First-principles data

rev-vdW-DF2 on r2SCAN+rVV10 geometries predicts that a lone Ir atom on free-standing graphene with a single C vacancy, strained by +2% biaxially (remark: the same calculation in r2SCAN+rVV10 missed its lab check) has an adsorption energy at the most stable site, relative to the isolated atom (positive = bound) of 10.05 eV and an energy at the global minimum site vs. adatom on the pristine sheet of -8.40 eV. HSE06+rVV10 on r2SCAN+rVV10 geometries gives individual Ga atom on a free-standing 1H-MoS2 membrane with a hole of one Mo atom and the six S atoms bonded to it (remark: the same calculation in r2SCAN+rVV10 missed its lab check; the empty opening is metastable) an adsorption energy at the most stable site, relative to the isolated atom (positive = bound) of 6.33 eV and an energy at the global minimum site vs. adatom on the pristine sheet of -4.83 eV. rev-vdW-DF2 on r2SCAN+rVV10 geometries predicts that one Mo atom on freestanding single-layer graphene hosting a DV(555-777) defect (remark: the same calculation in r2SCAN+rVV10 missed its lab check) has an adsorption energy at the most stable site, relative to the isolated atom (positive = bound) of 2.41 eV and an energy at the global minimum site vs. adatom on the pristine sheet of -2.06 eV. rev-vdW-DF2 on r2SCAN+rVV10 geometries predicts that a single Cu adatom on free-standing monolayer h-BN with one B monovacancy under 4% biaxial tensile strain (remark: the same calculation in r2SCAN+rVV10 missed its lab check) has an adsorption energy at the most stable site, relative to the isolated atom (positive = bound) of 6.45 eV, an ETS (through-sheet penetration, free atom = 0) of -6.13 eV, an energy at the global minimum site vs. adatom on the pristine sheet of -6.03 eV and a transition-state energy of through-layer migration, adatom on the pristine layer as reference of -5.71 eV.